aqueous Si–Si bond cleavage in Si(SiH₃)₂F-SiH₃ (a cluster model of silicon) by H2O with the assistance of H₃PO₄, microsolvated by 3 extra waters, 1 mol/L etchant, associative route, not the most favorable path found | ωB97M-V/SMD//B3LYP-D4 (remark: this method missed its lab check) | largest free energy barrier at 25 °C measured from the reactants or any preceding minimum 118.8 kJ/mol
Si_3≡Si• + O near the HfO₂/Si(001) interface, 0.7 Å into the silicon from its lower (001) interface with HfO₂ (interface 2) | r2SCAN meta-GGA (remark: one site in one model; the site was built around H, so may be tight; a lower structure may be missing; the passivant also bonds to other atoms; not checked against measurements) | oxygen binding energy (positive when bound, relative to the free atom) for a charge-conserving reaction at q = -1 7.62 eV | O detachment energy to a free atom (electron chemical potential at the Si valence band top, positive if bound) 7.62 eV | binding energy Eb with respect to a free O atom (EF at Si mid-gap, Eb > 0 if bound) 7.62 eV | BE relative to gas-phase atomic O (EC − EF = 0 in Si, positive = favorable binding) 7.62 eV
hydroxylated bixbyite Y2O3(111), with 3.1 bridging OH per nm², after adsorbing 4.1 HCl per nm², 1.94 nm² cell | r²SCAN+rVV10 (remark: a rebuilt layer, which a real surface needn't reach) | vacuum level shift relative to the unmodified surface, referenced to the electrostatic potential deep in the slab 1.01 eV
clean GaAs(110) surface, etch step *GaBr + HBr(g) → *GaBr-Br + H (on 1 As), where Br is shared with Ga (HBr splitting its H-Br bond; once the site has reacted with 1 HBr), simulation box with 1.35 nm² in-plane area | rev-vdW-DF2//r²SCAN+rVV10 (remark: not checked against measurements; a barrierless path may exist; a higher saddle may lie on the way; the molecule first splits at other atoms; the saddle covers only a later part of the step) | energy barrier measured from the path's initial state 0.79 eV | ΔETS vs. isolated reactants -0.45 eV
aqueous conversion of [Pb(H2PO4)2(H2O)3] (roughly square pyramidal, singlet, ligand bound by 2 phosphoryl O, protonated at phosphoryl O ×4) to [Pb(H2PO4)2(H2O)2] (seesaw, singlet, ligand bound by 2 phosphoryl O, protonated at phosphoryl O ×4), balanced by liquid water; ligand, in any protonation state: phosphate | LC-ωPBE-D3(BJ)/SMD//B3LYP-D4 with no outer waters (remark: not checked against measurements) | standard Gibbs energy change (ΔG°, 25 °C) -14.9 kJ/mol
cubic IrAl intermetallic (space group Pm-3m, no. 221), point defect Ti_Al | RPBE on r²SCAN geometries (remark: not checked against measurements) | Ti impurity formation energy, referenced to bulk Ti and bulk Al 0.13 eV
zircon-type HfSiO₄, nearest-neighbor P_Si–N_O pair, charge +1, spin 1/2, about Cs symmetry, nucleus: Si with 4 O at 1.62 to 1.63 Å, 4.05 Å from the atom with the most spin | r²SCAN on HSE06 geometries | atomic spin population (Voronoi partitioning) 0.000 electrons
1 ML H(fcc)/Ru(0001), C atom (in a molecule with no bond to the surface; bonded to 3 C and Ru; one of 2 alike) of intact adsorbed Ru(EtCp)2, surface coverage 0.99 nm⁻² | r²SCAN ΔSCF on r²SCAN+rVV10 geometries (remark: its lab check passed, but had no case like this; the hole is probably overscreened in this small cell) | C 1s core-level binding energy (CLBE, Fermi-level reference, aligned to one measured peak) 284.20 eV
C-type Sc₂O₃, nearest-neighbor Zr_Sc–N_O pair, lowest-energy structure taken separately for each charge | r2SCAN meta-GGA (remark: not checked against measurements) | P_min (q = -2, EF at VBM), lowest principal value of the elastic dipole tensor Pij (P > 0 for expansion) 7.8 eV | middle eigenvalue of the elastic dipole tensor, charge state -2, EF at the valence band maximum (positive for lattice expansion) 11.1 eV | largest eigenvalue of the defect force-dipole tensor at charge -2, with the Fermi level at the valence band edge (positive when the defect expands the lattice) 14.3 eV
a Ge vacancy near the interface of SiO2 on relaxed Si0.25Ge0.75(001), 3.3 Å into the Si0.25Ge0.75 from interface 2, at a site bonded to 3 Ge + 1 Si | TASK (remark: one site in one model; shallow levels aren't counted; a nearby site is lower; a lower state of another sort isn't counted) | q(EF = E_VBM), Si₀.₂₅Ge₀.₇₅ 0.00 e | stable charge state at the CBM of Si₀.₂₅Ge₀.₇₅ -2 e
cubic OsAl intermetallic (space group Pm-3m, no. 221), Sn solute, chemical potentials bounded by the elemental phases or spontaneous vacancy formation, competing compounds not considered | PBEsol on r²SCAN geometries (remark: the same calculation in r2SCAN missed its lab check; this route is in doubt) | equilibrium activation energy for diffusion by the Os vacancy mechanism, relative to its most stable site (Os-rich limit) 4.48 eV | activation energy for Al-vacancy-mediated diffusion at equilibrium under Os-rich conditions, referenced to the most stable site 5.93 eV | activation energy for Os-vacancy-mediated diffusion at equilibrium under Al-rich conditions, referenced to the most stable site 3.64 eV | equilibrium activation energy for diffusion by the Al vacancy mechanism, relative to its most stable site (Al-rich limit) 7.91 eV
ordered Hf₀.₅Zr₀.₅O₂ (space group Pc, no. 7), point defect Rh_Hf, total spin moment of 1 μB in the -2 charge state and 0 μB in the -3 charge state, with a metastable structure in the -2 charge state | HSE06 hybrid DFT | generalised configuration coordinate offset ΔQ between the -2 and -3 charge states 3.13 amu^½ Å | ΔR_max between charge states -2 and -3 0.43 Å
the reaction Zr(CH3O)(MeCp)2* → Zr(MeCp)2* + CH3O* on Al-terminated D023-ZrAl3(110) | RPBE//rev-vdW-DF2 (remark: the barrier may be far too high, as the path may not begin at the reactant's lowest pose) | forward barrier Ea,fwd, referenced to the adsorbed reactant 1.55 eV
Zn at the Σ3 (112)[1-10] symmetric tilt grain boundary in fcc Ir, substituting for Ir, 1.38 solute atoms per nm² | r²SCAN + Landauer transport (remark: this method missed its lab check on pure metals' clean boundaries; may not be converged) | solute-induced increase in specific grain boundary resistance 0.105 fΩ m² | ASR (area-specific resistance) 0.679 fΩ m² | mean reflection coefficient for electrons 57.5 % | ballistic Landauer conductance per unit area 0.8469 ×10¹⁵ S/m²
bare Rh(111), Cl atom (bonded to P; one of 2 alike) of intact adsorbed PCl3, coverage 1.01 per nm² | RPBE ΔSCF on r²SCAN+rVV10 geometries (remark: not checked against measurements; at best metastable, as a reacted form is lower) | Cl 2p3/2 binding energy shift relative to Cl bonded to P in gas-phase PCl₃ (work function of the adsorbate-free surface added) -2.20 eV
cubic ordered Ga₀.₈₇₅Al₀.₁₂₅As (space group F-43m, no. 216), point defect Zn_Al, atomically ordered alloy | HSE06 hybrid DFT | dNN(Zn–As) at q = -1 2.44 Å | displacement of Zn from the lattice site in charge state -1 0.00 Å
aqueous cleavage of the Sn-O bond of Sn(CH3)(OH)2-OSn(OH)2CH3 (a cluster model of a tin-oxo resist) by water (helped by NH3), 3 additional explicit water molecules, 1 M etchant, hydrolysis | PBE0-D3(BJ)/SMD//B3LYP-D4 (remark: this method missed its lab check; the metal has fewer neighbors than in many solids, so may react far more easily than its film; the metal may hold too few waters; ωB97M-V's barriers on metals are below measured ones; forms with a further bridge, which can be much lower, were left out) | largest free energy barrier at 25 °C measured from the reactants or any preceding minimum 38.2 kJ/mol | decadic logarithm of the Eyring–Polanyi rate per bond in s⁻¹ at 25 °C with etchant at 1 mol dm⁻³ 6.1
w-BeO:Zn with Zn at 33.3% of cation sites, zero pressure, single Be₃₂Zn₁₆O₄₈ SQS realization, uniform (no nucleation or domain walls) switching through the layered hexagonal structure | r2SCAN meta-GGA (remark: the same calculation in r2SCAN+rVV10 missed its lab check; real films switch at far lower fields) | intrinsic coercive field from the maximum slope of the switching path, forward 36.7 MV/cm | intrinsic coercive field from the maximum slope of the switching path, backward 37.9 MV/cm
hexagonal niobium nitride (NbN) (space group P-6m2, no. 187), Ca solute, chemical potentials bounded by the elemental phases or spontaneous vacancy formation, competing compounds not considered | PBEsol on r²SCAN geometries (remark: the same calculation in r2SCAN missed its lab check; a structure wasn't relaxed in its final electronic state; this route is in doubt) | equilibrium activation energy for diffusion by the Nb vacancy mechanism, relative to its most stable site (Nb-rich limit) 6.12 eV | activation energy for Nb-vacancy-mediated diffusion at equilibrium under N-rich conditions, referenced to the most stable site 3.46 eV
F on O's site in amorphous Ga2O3, at an O site originally bonded to Ga at 1.83 Å, Ga at 1.90 Å, Ga at 1.93 Å | DD-PBE0 (remark: a learned potential made the glass; not checked against measurements; one site in one model) | Fermi level, counted upwards from the conduction band minimum, at which the ion takes two electrons and parts into a neutral O vacancy and a distant ion (charge +1) -0.75 eV
amorphous In-Ga-Zn oxide (In:Ga:Zn = 3:2:1), Ga atom (neighbours O at 1.82, 1.88 and 1.94 Å; H at 1.51 Å; nearest metal Zn at 2.76 Å; 1.51 Å from the defect) at an O vacancy holding two H (charge 0; as two H on metals; the missing O was bonded to 1 In and 2 Ga; nearest metals Ga at 2.1 Å, In at 2.1 Å, Ga at 2.4 Å, Ga at 3.2 Å and In at 3.7 Å) | r2SCAN meta-GGA (remark: not checked against measurements; a learned potential made the glass; with the core hole its sign may differ) | Ga 1s binding energy shift without final-state effects, relative to the Ga average in the defect-free film 0.04 eV | ΔEB(Ga 1s, initial state) with respect to the same site in the defect-free cell -0.27 eV
the aqueous conversion of [Au(C3H3O4)(H2O)3]²⁺ (square planar, singlet, ligand bound by 1 carboxyl O, protonated at carboxyl O) to [Au(C3H4O4)(OH)(H2O)]²⁺ (square planar, singlet, ligand bound by 2 carboxyl O, protonated at carboxyl O ×2), balanced by liquid water; ligand, in any protonation state: malonate | r²SCAN-D4/SMD//B3LYP-D4 with no outer waters (remark: not checked against measurements) | standard Gibbs energy change (ΔG°, 25 °C) 10.1 kJ/mol
orthorhombic titanium silicide (TiSi) (space group Pnma, no. 62), point defect Sc_Ti | r2SCAN meta-GGA | q_Bader(Sc) 1.41 e | atomic magnetic moment of scandium 0 μB | V_rel 5.8 Å³ | minimum Sc-Si distance 2.61 Å | minimum Sc-Ti distance 3.20 Å
wurtzite ZnO with Be on 25% of the cation sites, (0001) film at -3% biaxial strain, one quasi-random Zn36Be12O48 cell, uniform polarization reversal through the layered hexagonal structure | r²SCAN+rVV10 (remark: this method missed its lab check; real films switch at far lower fields) | intrinsic coercive field from the maximum slope of the switching path, forward 45.0 MV/cm | intrinsic coercive field from the maximum slope of the switching path, backward 48.6 MV/cm